Calculated properties

| crystal | space group | theory | DOS near E_F (about ±0.2 eV) [states/eV per atom] | average Fermi velocity [10⁵ m/s] |
|---|---|---|---|---|
| YGe2 | P6/mmm, #191 | DFT-r2SCAN | 0.448 | 7.264 |